DFT results

3C-SiC in F-43m, Fe on Si's site, 3C polytype, charge -1, spin 5/2, about Td symmetry, nucleus: C with 4 Si at 1.87 to 1.89 Å, 4.77 Å from the atom with the most spin, mean of 12 alike; HSE06; ¹³C hyperfine A-tensor eigenvalue closest to zero: 1.61 MHz; principal ¹³C hyperfine coupling constant of intermediate magnitude: 1.64 MHz; principal ¹³C hyperfine coupling constant of largest magnitude: 2.88 MHz; core polarisation term of the ¹³C isotropic HFCC: -0.26 MHz